Calculated properties

Calculations on TiNbMo (I4mm) with r2SCAN yield a principal EFG component Vzz at the Ti site of -0.44 ×10²¹ V/m², a (Vxx − Vyy)/Vzz at the Ti site of 0.00, a magnitude of the Ti quadrupole coupling constant of 2.65 MHz, a highest NQR transition frequency for Ti of 0.569 MHz, a principal EFG component Vzz at the Nb site of -1.04 ×10²¹ V/m² and a (Vxx − Vyy)/Vzz at the Nb site of 0.00. Calculations on Y4Mg3Ni2 (P2/m) with r2SCAN yield a principal EFG component Vzz at the Ni site of 5.11 ×10²¹ V/m², a (Vxx − Vyy)/Vzz at the Ni site of 0.69, a magnitude of the Ni quadrupole coupling constant of 20.0 MHz and a highest NQR transition frequency for Ni of 10.8 MHz. Calculations on Pd6AuZn (C2/m) with r2SCAN yield a principal EFG component Vzz at the Zn site of 0.77 ×10²¹ V/m², a (Vxx − Vyy)/Vzz at the Zn site of 0.09, a magnitude of the Zn quadrupole coupling constant of 2.27 MHz and a highest NQR transition frequency for Zn of 0.681 MHz. Calculations on BaSrCu2O4 (P4/mmm) with r²SCAN+U yield a principal EFG component Vzz at the O site of 13.2 ×10²¹ V/m², a (Vxx − Vyy)/Vzz at the O site of 0.51, a magnitude of the O quadrupole coupling constant of 8.18 MHz and a highest NQR transition frequency for O of 2.35 MHz. With r2SCAN, we obtain for BaCoRhGe2 (I-4m2) a principal EFG component Vzz at the Ba site of -11.9 ×10²¹ V/m², a (Vxx − Vyy)/Vzz at the Ba site of 0.01, a magnitude of the Ba quadrupole coupling constant of 68.0 MHz, a highest NQR transition frequency for Ba of 34.0 MHz, a principal EFG component Vzz at the Co site of -2.31 ×10²¹ V/m² and a (Vxx − Vyy)/Vzz at the Co site of 0.06. Calculations on Y5InSe4 (I4/m) with r²SCAN+rVV10 yield a principal EFG component Vzz at the In site of 3.24 ×10²¹ V/m², a (Vxx − Vyy)/Vzz at the In site of 0.00, a magnitude of the In quadrupole coupling constant of 60.5 MHz, a highest NQR transition frequency for In of 10.1 MHz, a principal EFG component Vzz at the Se site of -1.73 ×10²¹ V/m² and a (Vxx − Vyy)/Vzz at the Se site of 0.74. Calculations on MgIr3 (Imm2) with r2SCAN yield a principal EFG component Vzz at the Mg site of 1.75 ×10²¹ V/m², a (Vxx − Vyy)/Vzz at the Mg site of 0.30, a magnitude of the Mg quadrupole coupling constant of 8.43 MHz and a highest NQR transition frequency for Mg of 2.48 MHz. With r2SCAN, we obtain for Zr8NbBi2 (C2/m) a principal EFG component Vzz at the Nb site of 14.0 ×10²¹ V/m², a (Vxx − Vyy)/Vzz at the Nb site of 0.21, a magnitude of the Nb quadrupole coupling constant of 108 MHz, a highest NQR transition frequency for Nb of 18.0 MHz, a principal EFG component Vzz at the Bi site of 9.99 ×10²¹ V/m² and a (Vxx − Vyy)/Vzz at the Bi site of 0.50.